First-principles data

| crystal | symmetry | method | remark | paramagnetic Curie temperature θ_p [K] |
|---|---|---|---|---|
| Na2Cr2TiSe6 | C2/m | DFT (r2SCAN) | - | 98 |
| Au2NbVS4 | P-6m2 | DFT (r2SCAN) | With all its spins parallel, the crystal lies 56 meV per spin above this order in r2SCAN, which is far less than in the model. So its spins don't follow the model, and none of these values can be relied on | -1440 |
| C₁₁H₇Co₂N₃O₇ | P-1 | r2SCAN+rVV10 | - | -13 |
| BaCr(PO₄)₂ | C2/m | r2SCAN+U | - | 37 |